Calculated properties

Cd2Pb4SeS3Te2 (Cm, monoclinic)
functional: AM05
remark: doubtful: it includes the strain energy of another functional's geometry
formation enthalpy: -0.4 eV per atom

LaY5N6 (C2/m, monoclinic)
functional: TASK
theoretical minimum direct band gap: 1.254 eV